SnCo5Mg2B2 [P4/mbm]; r²SCAN; N_3d(EF) of Co in states/(eV·Co atom) 0.41; N_5s(EF) of Sn in states/(eV·Sn atom) 0.015; N_5p(EF) of Sn in states/(eV·Sn atom) 0.13; N_2p(EF) of B in states/(eV·B atom) 0.12
Al23Ni6Gd4 [C2/m]; r²SCAN; N_5d(EF) of Gd in states/(eV·Gd atom) 0.41; N_4f(EF) of Gd in states/(eV·Gd atom) 0.043; N_3d(EF) of Ni in states/(eV·Ni atom) 0.19; N_3p(EF) of Al in states/(eV·Al atom) 0.17